Compound & Space group & Case & expt. & Theory & Electron work function [eV] \\
\hline
LiNi2Ge2 & P-3m1 & (10-10) surface, no spin & - & r2SCAN meta-GGA & 3.3 \\
(130) AcY$_{2}$Se$_{4}$ surface & Cmcm, #63 & - & - & r2SCAN meta-GGA & 2.5 \\
(0001) CuTe surface & R$\bar{3}$m, #166 & - & - & r2SCAN+D4 & 5.7 \\
(101) VTiB$_{3}$ surface & Cmcm, #63 & - & - & r2SCAN meta-GGA & 4.4 \\
(10$\bar{1}$) In$_{5}$Ni$_{2}$Zr$_{4}$ surface & P2/m, #10 & treated as non-magnetic & - & r2SCAN meta-GGA & 4.5 \\
(10$\bar{1}$0) TaNi$_{2}$Si surface & P6$_{3}$/mmc, #194 & treated as non-magnetic & - & DFT (PBEsol) & 5.2 \\
Li3Ir3In2 & P-4m2 & (112) surface & - & r2SCAN+rVV10 & 4.3 \\
(013) IrZrSi surface & Pnma, #62 & - & - & DFT (PBEsol) & 4.2 \\
(110) Ag$_{2}$ScLi surface & Fm$\bar{3}$m, #225 & - & - & r2SCAN meta-GGA & 3.5 \\
(01$\bar{1}$8) ZrSc$_{2}$N$_{2}$ surface & R$\bar{3}$m, #166 & - & - & r2SCAN+rVV10 & 2.6 \\
(110) Ru$_{2}$Tm$_{3}$La$_{2}$ surface & C2/c, #15 & - & - & r2SCAN meta-GGA & 2.6 \\
(041) GaCu$_{2}$Pd$_{5}$ surface & Pbam, #55 & - & - & r2SCAN meta-GGA & 4.9 \\
SrIr2As2 & I4/mmm & (116) surface & - & r2SCAN meta-GGA & 3.5 \\
(116) CoFe$_{2}$ surface & P4/mmm, #123 & - & - & r2SCAN meta-GGA & 4.1 \\
HoErWB6 & Pbam & (041) surface & - & r2SCAN+rVV10 & 3.8 \\
(0001) Cu$_{2}$NiSr$_{3}$ surface & P$\bar{3}$m1, #164 & - & - & r2SCAN meta-GGA & 2.8 \\
(010) Mo$_{2}$N surface & Cmcm, #63 & - & Mo2N (phase not stated): work function 5.33 eV & r2SCAN meta-GGA & 4.7 \\
Ba2ThTaO6 & I4/m & (114) surface & - & r2SCAN meta-GGA & 2.3 \\
(0001) AcB$_{2}$C surface & R$\bar{3}$m, #166 & - & - & r2SCAN meta-GGA & 2.4 \\
(211) AlCo$_{2}$Si$_{3}$ surface & Pn$\bar{3}$m, #224 & treated as non-magnetic & - & r2SCAN meta-GGA & 4.5 \\
Ti3Ir2SnO & Fd-3m & (110) surface & - & r2SCAN meta-GGA & 4.3 \\
(010) PtFe$_{2}$Ca surface & Cmcm, #63 & - & - & r2SCAN meta-GGA & 2.5 \\
(0001) ScI$_{2}$ surface & P$\bar{3}$m1, #164 & - & - & r2SCAN+D4 & 3.3 \\
(0001) WTi$_{2}$ surface & P$\bar{3}$m1, #164 & - & - & r2SCAN meta-GGA & 3.4 \\
CsLaIr4Ge2Si2 & P4/mmm & (001) surface & - & DFT (PBEsol) & 1.1 \\
(110) CaTlN surface & P4/nmm, #129 & - & - & r2SCAN meta-GGA & 3.4 \\
(110) GaCo$_{2}$Dy$_{6}$ surface & Immm, #71 & - & - & r2SCAN meta-GGA & 3.5 \\
(10$\bar{1}$0) Pb$_{3}$AgSc$_{5}$ surface & P6$_{3}$/mcm, #193 & - & - & r2SCAN meta-GGA & 4.1 \\
(111) Ta$_{3}$TiSi$_{2}$ surface & Cmmm, #65 & - & - & DFT (PBEsol) & 3.9 \\
(201) RuNiTa$_{2}$ surface & Cmcm, #63 & - & - & r2SCAN meta-GGA & 4.2 \\
(10$\bar{1}$1) SnInO$_{2}$ surface & R$\bar{3}$m, #166 & - & - & RPBE & 4.2 \\
(10$\bar{1}$0) ordered Hf$_{0.5}$Ti$_{0.5}$WC$_{2}$ surface & P$\bar{3}$m1, #164 & - & - & r2SCAN meta-GGA & 4.0 \\